{"compound": "calcium-doped tetragonal ZrO₂ (space group P42/nmc) with Ca on 3.12% of its cation sites and compensating vacancies on 1.56% of its O sites", "system": "+1% biaxial strain relative to the polar phase's (001) plane, lowest-energy orientation for this phase, one Zr₃₁CaO₆₃ SQS cell", "method": "r2SCAN+rVV10", "remark": "not checked against measurements", "pseudocubic short-axis length [Å]": 5.064, "second-longest pseudocubic lattice parameter [Å]": 5.115, "long-axis lattice parameter of the pseudocubic cell [Å]": 5.326}
{"compound": "Si", "space_group": "Fd3̄m", "system": "recoiling Si atom, PKA bonded to 4 Si, 144-atom supercell, T = 0 K, recoil about 3° off [100] and 52° from the direction to a bonded neighbor, impact parameter 1.9 Å with the Si atom 1.4 Å ahead, single trajectory at a PKA energy of 15.7 eV", "method": "HSE06 on r2SCAN geometries", "remark": "not checked against measurements", "highest potential energy of any trajectory frame, referenced to the ideal crystal [eV]": 14.57}
{"compound": "amorphous 4:2:3 indium-gallium-zinc oxide", "system": "O atom (bonded to 3 In and 1 Zn; 3.01 Å from the defect) at an O vacancy (charge 0; the missing O was bonded to 2 In and 1 Ga; nearest metals Ga at 1.4 Å, In at 1.8 Å, In at 2.3 Å, Zn at 2.7 Å and Zn at 3.4 Å)", "method": "r²SCAN", "remark": "not checked against measurements; a learned potential made the glass; with the core hole its sign may differ", "O 1s binding energy shift in the initial-state approximation, relative to the O mean in the pristine film [eV]": -0.26, "initial-state O 1s core-level shift (CLS) from the same atom's binding energy in the pristine structure [eV]": 0.04}
{"compound": "lanthanum-doped wurtzite GaN (16.7% of cation sites)", "system": "(0001) layer biaxially strained by +1%, one Ga₄₀La₈N₄₈ quasirandom cell, no configurational averaging", "method": "GGA-PBEsol", "remark": "the same calculation in r2SCAN+rVV10 missed its lab check", "high-frequency dielectric constant perpendicular to the c axis": 6.89, "electronic dielectric constant along [0001]": 6.92}
{"compound": "elementary step Ta(NH₃)Cl₄* → Ta(HCl)(NH₂)Cl₃* on the N termination of ε-TaN(101̄1)", "method": "optB88-vdW//rev-vdW-DF2", "remark": "the same calculation in rev-vdW-DF2 missed its lab check; only an estimate, as no saddle converged; further bonds break past the saddle", "ETS − EIS, with the adsorbed reactant as initial state [eV]": 1.85}
{"compound": "conversion of adsorbed CCHCH(O)CHCHC and adsorbed oxygen into adsorbed CCHCHC(O)CHC and adsorbed OH on Ru(101̄5)", "method": "RPBE//rev-vdW-DF2", "remark": "not checked against measurements", "ΔE_rxn (species adsorbed separately) [eV]": -0.35}
{"compound": "O at an interstitial site in amorphous In-Zn oxide (In:Zn = 2:1 at. ratio)", "system": "site where it relaxes to a peroxide ion in the 0 charge state, with one O coordinated to In at 2.11 and 2.23 Å and the other to Zn at 1.97 Å and In at 2.20 Å", "method": "HSE06 (relaxed in HSE06)", "remark": "a learned potential made the glass; not checked against measurements, and a related check on crystals missed; one site in one model", "(-/0) thermodynamic transition level below the conduction band edge [eV]": 0.01, "(2-/-) thermodynamic transition level below the conduction band edge [eV]": 0.76, "(2-/0) thermodynamic transition level above the valence band edge [eV]": 1.65, "acceptor ionization energy (-/0) [eV]": 2.02, "(2-/-) thermodynamic transition level above the valence band edge [eV]": 1.28}
{"compound": "gaseous GeMe(SiH3)⁺", "system": "doublet, cation of: methyl(silyl)germanium", "method": "ωB97X-D3(BJ)", "Ge–C separation [Å]": 1.925, "Ge–Si separation [Å]": 2.444, "C–Ge–Si interatomic angle [degrees]": 120}
{"compound": "the reaction Al(CH3CH(CH2)CH3)Cl2* → Al(CH3CH(CH2)CH3)Cl* + Cl* on Al-terminated Al3Ta(110)", "method": "r2SCAN+rVV10//rev-vdW-DF2", "remark": "this method puts whole depositions too far uphill", "ΔE_rxn (species adsorbed separately) [eV]": 0.53}
{"compound": "dissociation of adsorbed SiN into adsorbed N and Si on Ir(111)", "method": "harmonic transition-state theory on RPBE//rev-vdW-DF2", "log10 kf(200 °C) in s⁻¹": 10.1, "log10 kf(300 °C) in s⁻¹": 10.5, "log10 kf(400 °C) in s⁻¹": 10.8, "lg(k_rev/s⁻¹) at 300 °C, site-normalised, unit coverages": 5.8}
{"compound": "Mg1 Y1 Zn1", "space_group": "P6̄2m", "system": "cell and coordinates from the r²SCAN meta-GGA", "method": "LAK + Boltzmann transport with a constant relaxation time", "remark": "the same calculation in r2SCAN missed its lab check on Hall coefficients for a constant mean free path; so anisotropic that a polycrystal's value can lie far from the mean", "ordinary Hall coefficient R0 at 295 K in a weak field parallel to a (negative for electron-like carriers) [×10⁻¹⁰ m³/C]": 1.60, "low-field ordinary Hall coefficient RH at 295 K for B ∥ c [×10⁻¹⁰ m³/C]": 13.3, "ordinary Hall effect (OHE) coefficient averaged over orientations at 295 K (weak field, negative for electrons) [×10⁻¹⁰ m³/C]": 5.50}
{"compound": "wet-etch step in which HF in water breaks the Si-O bond of the SiO₂ cluster model Si(OSiH₃)(OH)₂-OSiH₃", "system": "4 additional explicit water molecules, 1 M etchant, associative mechanism", "method": "LC-ωPBE-D3(BJ)/SMD//B3LYP-D4", "remark": "this method missed its lab check", "free energy of the pre-reaction complex with respect to the isolated reactants at 25 °C [kJ/mol]": 21.7, "ΔG‡(TS1) vs. separated reactants (Si–F formation, 25 °C) [kJ/mol]": 64.1, "Gibbs free energy of the first intermediate (adduct) relative to the separated reactants at 25 °C [kJ/mol]": 44.5, "second-intermediate free energy referenced to the free reactants (adduct, 25 °C) [kJ/mol]": 51.2, "relative Gibbs energy of intermediate 3 (adduct, 25 °C, separated reactants = 0) [kJ/mol]": 47.0, "G_rel of the product complex (25 °C, reference: infinitely separated reactants) [kJ/mol]": 21.0}
{"compound": "amorphous HfO2 with 6.7 OH per nm²", "system": "reaction O-H* + IMe → O* and (IMe·H)* (IMe = 1,3-dimethylimidazol-2-ylidene), 1.19 nm² cell", "method": "r2SCAN+rVV10", "remark": "not checked against measurements; one patch of a glass that a learned potential made", "adsorbed-product state energy with respect to the isolated reactants (with annealing of the surface) [eV]": -1.51}
{"compound": "SiH₃I on Si-terminated NbSi₂(101̄2)", "method": "optB88-vdW//rev-vdW-DF2", "remark": "the same calculation in rev-vdW-DF2 missed its lab check on binding energies; some starts fell apart, so it may be short-lived", "harmonic Gibbs free energy of adsorption at 10 Pa and 200 °C [eV]": 0.63, "harmonic Gibbs free energy of adsorption at 10 Pa and 300 °C [eV]": 0.86, "harmonic Gibbs free energy of adsorption at 10 Pa and 400 °C [eV]": 1.09}
{"compound": "a parallel bilayer of boron phosphide on MoS2 sliding from AbA Bc to AbA Ca stacking", "system": "sites lettered from the bottom, anions in capitals, strained to a common lattice", "method": "optB86b-vdW", "remark": "not checked against measurements", "lattice constant [Å]": 3.187}
{"compound": "SiH3Cl adsorbed on Ni/Si-terminated NiSi(111) precovered with 1.9 (Cp) per nm²", "system": "1.54 nm² cell", "method": "rev-vdW-DF2", "remark": "this method missed its lab check on clean surfaces; an adsorbed state may be short-lived; the clean surface's cell may differ in width", "change in E_ads with respect to the pristine surface (positive = less strongly bound) [eV]": -0.09}
{"compound": "gas-phase reaction SnBr → Sn + Br", "method": "a collision-limit estimate on PBE0-D3(BJ)", "remark": "not checked against measurements; spin-orbit coupling is treated only roughly", "upper-bound log10 k(p→∞) at 200 °C, with k in s⁻¹": -21.0, "upper-bound log10 k(p→∞) at 300 °C, with k in s⁻¹": -14.9, "upper-bound log10 k(p→∞) at 400 °C, with k in s⁻¹": -10.7}
{"compound": "Ga1 In1 O4 Zn1", "space_group": "R3m", "system": "Pt_Zn", "method": "HSE", "remark": "spin-orbit coupling matters here, and is left out; less sure for a partly filled d or f shell; the host's gap may be too narrow", "(+/2+) thermodynamic transition level above the valence band edge [eV]": 1.22, "(+/2+) thermodynamic transition level below the conduction band edge [eV]": 1.81, "(0/+) thermodynamic transition level above the valence band edge [eV]": 2.13, "donor ionization energy (0/+) [eV]": 0.91}
{"compound": "*MoOCl₃ → *MoOCl₂ + *Cl on t-MoSi₂(112) (tetragonal phase, Si-terminated)", "method": "optB88-vdW//rev-vdW-DF2", "remark": "this method puts whole depositions too far uphill", "ΔE_rxn (species adsorbed separately) [eV]": -0.94}
{"compound": "(Ca, Zr)-codoped w-AlN with Ca on 8.33% and Zr on 8.33% of cation sites", "system": "(0001) film, equibiaxial strain +3%, one SQS realization (Al₄₀Ca₄Zr₄N₄₈), single polarization domain", "method": "LDA", "remark": "not checked against measurements", "e33 [C m⁻²]": 2.83, "e31 [C m⁻²]": -0.59, "e15 [C m⁻²]": -0.19, "e31,f [C m⁻²]": -2.25}
{"compound": "the reaction SiH3N(CH3)2* → N(CH3)2* + SiH3* on Si-terminated MnP-type RhSi(011) (axes b < a < c)", "method": "r2SCAN+rVV10//rev-vdW-DF2", "remark": "not checked against measurements", "ΔE_rxn (species adsorbed separately) [eV]": -0.21}
{"compound": "Ta,N-codoped polar orthorhombic Hf₀.₅Zr₀.₅O₂ (Pca2₁) with Ta on 3.12% of cation sites and N on 1.56% of anion sites", "system": "fully relaxed Zr₁₆Hf₁₅TaO₆₃N supercell, one special quasi-random structure", "method": "r2SCAN+rVV10", "effective number of nearest neighbors of O": 3.4, "average bond length of O [Å]": 2.136, "effective number of nearest neighbors of N": 3.6, "average bond length of N [Å]": 2.101}
{"compound": "one Ga atom on freestanding single-layer h-BN with an isolated B monovacancy", "system": "at the saddle point for penetration through the sheet", "method": "r2SCAN+rVV10", "out-of-plane distance from the center plane of the sheet [Å]": 0.01, "QB(Ga) [e]": 1.67, "atomic moment of gallium by Hirshfeld analysis [μ_B]": 0.00, "total magnetic moment [μ_B]": 0, "nearest-neighbour Ga–N distance [Å]": 1.73, "structural deformation energy of the sheet [eV]": 0.74}
{"compound": "Ba1 Ru3 Sn6", "space_group": "Cmcm", "system": "r2SCAN-relaxed structure, c < a < b", "method": "PBEsol + Boltzmann transport with a constant mean free path", "remark": "not checked against measurements", "three-axis average of the transverse orbital MR at a field-mean free path product of 100 T nm [%]": 3.7, "three-axis average of the transverse orbital MR at a field-mean free path product of 1000 T nm [%]": 110, "longitudinal orbital MR (three-axis average, field × mean free path = 100 T nm) [%]": 1.2, "longitudinal orbital MR (three-axis average, field × mean free path = 1000 T nm) [%]": 18}